| Compound | Space group | Functional | Work of adhesion to Ag(111) by r2SCAN [J/m²] | Energy of the interface with Ag(111) by r2SCAN [J/m²] | Wetting ratio with Ag(111) by r2SCAN |
|---|---|---|---|---|---|
| Ba₃In₂O₅Cl₂ | I4/mmm, #139 | DFT-r2SCAN | 0.14 | 0.91 | 0.08 |